When a neutral Si vacancy (site 1 of 2) in GeSi5N8 (space group I-4) (28-atom cell) is calculated with r²SCAN+rVV10, the net spin moment of the cell is 4 μB and the largest spin moment on one atom is 0.548 μB.
We ran SCAN+rVV10 on Si_{As} (next to 4 Al) in Al2BP2As (space group P3m1) (1-in-8 replacement) (remark: doubtful: the moment doesn't fit the electron count, so bands are partly filled on this k-mesh) and found that its net spin moment of the cell is 0.556 μB and its largest spin moment on one atom is 0.101 μB.
When Co_{Si} in Cu2SiS3 (space group Cmc2_1) (x_Co = 16.7%) is calculated with r²SCAN (remark: doubtful: the moment doesn't fit the electron count, so bands are partly filled on this k-mesh), the net spin moment of the cell is 2.369 μB and the largest spin moment on one atom is 2.099 μB.
We ran r²SCAN on Mn_{Nb} in tetragonal YNbO4 (1-in-10 replacement) and found that its net spin moment of the cell is 2 μB and its largest spin moment on one atom is 1.599 μB.
We ran mBEEF on Ga_{Si} (site 2 of 5) in GeSi5 (space group P-6m2) (1-in-40 replacement) (remark: doubtful: the moment doesn't fit the electron count, so bands are partly filled on this k-mesh) and found that its net spin moment of the cell is 0.556 μB and its largest spin moment on one atom is 0.065 μB.
When a neutral P vacancy (site 5 of 6) in In3GaAl2P6 (space group Pm) (24-atom cell) is calculated with TM (remark: doubtful: the moment doesn't fit the electron count, so bands are partly filled on this k-mesh), the net spin moment of the cell is 0.780 μB and the largest spin moment on one atom is 0.095 μB.
We ran WC on Nb_{i}^0 in Ag3NbSe2Te2 (space group Cmm2) (32 atoms/cell) and found that its net spin moment of the cell is 1 μB and its largest spin moment on one atom is 0.607 μB.
When Ca_{i}^0 in CaRuO4 (space group I4_1/amd) (48 atoms/cell) is calculated with r²SCAN, the net spin moment of the cell is 0.000 μB and the largest spin moment on one atom is 0.884 μB.
When As_{Se} in Mg2CuGaSe4 (space group I-42m) (1-in-20 replacement) is calculated with r²SCAN+D3(BJ)-ATM, the net spin moment of the cell is 1 μB and the largest spin moment on one atom is 0.251 μB.
We ran vdW-DF2 on S_{Ga}^0 (next to 1 Ga, 2 S and 1 Se) in a sheet of Ga2SeS (32 atoms/cell) and found that its net spin moment of the cell is 1 μB and its largest spin moment on one atom is 0.354 μB.
When In_{Cd} (site 2 of 2) in CdZn2S3 (space group Cm) (1-in-6 replacement) is calculated with AM05 (remark: doubtful: the moment doesn't fit the electron count, so bands are partly filled on this k-mesh), the net spin moment of the cell is 0.732 μB and the largest spin moment on one atom is 0.190 μB.
We ran r²SCAN on Ga_{Zn} (4-fold site) in ordered inverse spinel Zn2TiO4 (1-in-8 replacement) and found that its net spin moment of the cell is 1 μB and its largest spin moment on one atom is 0.341 μB.
When V_{Te}^0 (next to 3 Cu and 1 Mn) in SrCuMnTe3 (space group P2_1/m) (24 atoms/cell) is calculated with HISS, the net spin moment of the cell is 18 μB and the largest spin moment on one atom is 4.517 μB.
We ran LDA on V_{Br}^0 in Sr2TeBr2 (space group P-3m1) (30 atoms/cell) and found that its net spin moment of the cell is 1 μB and its largest spin moment on one atom is 0.030 μB.
When a neutral Ge-on-I antisite (next to 1 Ge and 2 Sr) in a sheet of SrGe2I6 (27-atom cell) is calculated with GGA-PBEsol, the net spin moment of the cell is 3 μB.
When Tc_{Re} in K4Re2OCl10 (space group Fmmm) (1-in-4 replacement) is calculated with r²SCAN (remark: not the ground state; doubtful: the cells may be in different spin or electronic states, so their differences needn't come from the stated change), the net spin moment of the cell is 2 μB and the largest spin moment on one atom is 1.556 μB.
When a neutral I vacancy (site 2 of 2) in a sheet of ZrI2 (36-atom cell) is calculated with HSE06, the net spin moment of the cell is 1 μB and the largest spin moment on one atom is 0.129 μB.
When Hg_{Al} (site 2 of 2) in Ga3Al4N7 (space group C2/m) (1-in-16 replacement) is calculated with mBEEF, the net spin moment of the cell is 1 μB and the largest spin moment on one atom is 0.164 μB.
We ran rVV10 on Nb_{As}^0 in AsNbO4 (space group P-1) (36 atoms/cell) and found that its net spin moment of the cell is 2 μB and its largest spin moment on one atom is 0.470 μB.
We ran r²SCAN on Sb_{Mg} in Li2CaMgCl6 (space group R3) (1-in-4 replacement) and found that its net spin moment of the cell is 1 μB and its largest spin moment on one atom is 0.424 μB.
We ran GGA-PBEsol on Hg_{Ga} in α-CuGaO2 (x_Hg = 25%) (remark: doubtful) and found that its net spin moment of the cell is 0.377 μB and its largest spin moment on one atom is 0.046 μB.
When V_{In}^0 (site 1 of 2) in In2AlP3 (space group P2_1) (24 atoms/cell) is calculated with GGA-PBEsol (remark: doubtful: the moment doesn't fit the electron count, so bands are partly filled on this k-mesh), the net spin moment of the cell is 0.542 μB and the largest spin moment on one atom is 0.196 μB.
When a neutral In vacancy (site 4 of 4) in In4GaAl3N8 (space group Cm) (32-atom cell) is calculated with TASK, the net spin moment of the cell is 3 μB and the largest spin moment on one atom is 0.615 μB.
We ran GGA-PBEsol on Se_{Ge} in Sr3GeO (space group Pnma) (1-in-8 replacement) (remark: doubtful) and found that its net spin moment of the cell is 0.483 μB and its largest spin moment on one atom is 0.011 μB.